{"formula": "monoclinic hafnium oxide", "case": "Hf self-interstitial, total magnetization (μB): 0 for q = +2, 1 for q = +1", "xc": "HSE06", "remark": "a lower electronic state was found; the host also self-traps holes; such values missed their lab check", "0 K emission peak width (FWHM) for capture of a VBM hole by the +1 charge state [eV]": 0.46}
{"formula": "4H-silicon carbide", "case": "complex formed by a Si monovacancy and a substitutional B impurity at the Si site, hexagonal–hexagonal Si site pair, spin magnetic moment 3 μB at charge -2 and 2 μB at charge -3, in a higher-lying local minimum at charge -3", "xc": "DD-r2SCAN", "remark": "the spin is unsure; the pair isn't bound at some charges; such values missed their lab check", "0 K emission peak width (FWHM) for capture of a VBM hole by the -3 charge state [eV]": 0.39}
{"formula": "silicon", "case": "complex formed by Fe in an interstitial position and a substitutional Zn dopant, total magnetization (μB): 4 for q = 0, 3 for q = -1", "xc": "r2SCAN", "remark": "such values missed their lab check", "emission bandwidth at 0 K for electron capture by a center of charge 0 [eV]": 0.09, "0 K emission peak width (FWHM) for capture of a VBM hole by the -1 charge state [eV]": 0.08}
{"formula": "beta-Si3N4", "sg": "P63/m", "case": "vacancy of Si, net spin 1 μB at charge -1 and 0 μB at charge -2", "xc": "HSE06", "remark": "such values missed their lab check", "emission bandwidth at 0 K for electron capture by a center of charge -1 [eV]": 0.64}
{"formula": "wurtzite GaN", "sg": "P63mc", "case": "vacancy of Ga next to interstitial H, net spin 1 μB at charge -1 and 0 μB at charge -2", "xc": "DD-r2SCAN", "remark": "such values missed their lab check", "emission bandwidth at 0 K for electron capture by a center of charge -1 [eV]": 0.43, "0 K emission peak width (FWHM) for capture of a VBM hole by the -2 charge state [eV]": 0.37}